| Crystal | Symmetry | Case | Functional | Result |
|---|---|---|---|---|
| Pd2AgAu | R3m | 197Au Mössbauer spectrum | DFT (r2SCAN) | quadrupolar splitting for Au 0.53 mm/s; Au-site V$_{zz}$ 4.95 ×10²¹ V/m²; electric field gradient asymmetry η at the gold nucleus 0.00 |
| MgIrGa2 | P21/c | 193Ir Mössbauer spectrum | DFT (r2SCAN) | quadrupolar splitting for Ir 1.73 mm/s; Ir-site V$_{zz}$ 10.5 ×10²¹ V/m²; electric field gradient asymmetry η at the iridium nucleus 0.66 |
| CaNi$_4$Ir | Cmmm, no. 65 | 193Ir Mössbauer spectroscopy | DFT (r2SCAN) | quadrupolar splitting for Ir -2.94 mm/s; Ir-site V$_{zz}$ -18.1 ×10²¹ V/m²; electric field gradient asymmetry η at the iridium nucleus 0.58 |
| YRh$_2$Au | P4/mmm, no. 123 | 197Au Mössbauer spectroscopy | DFT (r2SCAN) | quadrupolar splitting for Au -1.56 mm/s; Au-site V$_{zz}$ -14.7 ×10²¹ V/m²; electric field gradient asymmetry η at the gold nucleus 0.00 |
| HfIrAl | Cmcm, no. 63 | 193Ir Mössbauer spectroscopy | DFT (r2SCAN) | quadrupolar splitting for Ir -1.78 mm/s; Ir-site V$_{zz}$ -10.9 ×10²¹ V/m²; electric field gradient asymmetry η at the iridium nucleus 0.63 |
| La$_4$AuGeO | Cmcm, no. 63 | 197Au Mössbauer spectroscopy | DFT (r2SCAN) | quadrupolar splitting for Au 3.87 mm/s; Au-site V$_{zz}$ 36.5 ×10²¹ V/m²; electric field gradient asymmetry η at the gold nucleus 0.01 |
| YMg$_2$Au$_2$Ga$_2$ | R$\bar{3}$m, no. 166 | 197Au Mössbauer spectroscopy | DFT (r2SCAN) | quadrupolar splitting for Au 1.23 mm/s; Au-site V$_{zz}$ 11.6 ×10²¹ V/m²; electric field gradient asymmetry η at the gold nucleus 0.00 |
| CsAuSeS$_2$ | C2/c, no. 15 | 197Au Mössbauer spectroscopy | r²SCAN+rVV10 | quadrupolar splitting for Au -5.85 mm/s; Au-site V$_{zz}$ -55.0 ×10²¹ V/m²; electric field gradient asymmetry η at the gold nucleus 0.12 |
| Mg2Au2In | P4/mbm | 197Au Mössbauer spectrum | DFT (r2SCAN) | quadrupolar splitting for Au -1.20 mm/s; Au-site V$_{zz}$ -10.2 ×10²¹ V/m²; electric field gradient asymmetry η at the gold nucleus 0.82 |
| La$_2$RhIr | Amm2, no. 38 | 193Ir Mössbauer spectroscopy | DFT (r2SCAN) | quadrupolar splitting for Ir 2.82 mm/s; Ir-site V$_{zz}$ 18.1 ×10²¹ V/m²; electric field gradient asymmetry η at the iridium nucleus 0.27 |
| SrIr$_3$Zn$_2$ | P6/mmm, no. 191 | 193Ir Mössbauer spectroscopy | DFT (r2SCAN) | quadrupolar splitting for Ir -3.66 mm/s; Ir-site V$_{zz}$ -23.5 ×10²¹ V/m²; electric field gradient asymmetry η at the iridium nucleus 0.26 |
| VIrPtZn | P4mm, no. 99 | 193Ir Mössbauer spectroscopy | DFT (r2SCAN) | quadrupolar splitting for Ir 2.80 mm/s; Ir-site V$_{zz}$ 18.1 ×10²¹ V/m²; electric field gradient asymmetry η at the iridium nucleus 0.00 |